[ωB97M-V/SMD//B3LYP-D4 with no outer waters] [WO₂(C₃H₂O₄)₂]²⁻(aq), distorted octahedral, singlet, ligand bound by 4 carboxyl O; ligand, in any protonation state: malonate: minimum Wiberg bond order between W and a carboxyl O of the ligand = 0.34, highest WBI among the bonds from W to the ligand's carboxyl O atoms = 0.57, W–O(oxo) WBI = 1.66